Simulation summary

Within DFT-r2SCAN, EuHPO4 (space group P21/c, No. 14) is found to have a Eu local moment of 6.77 μ_B.